First-principles data

[DFT-LDA] Ba2AuCu [Amm2, #38]: calculated E_g = 0.0 eV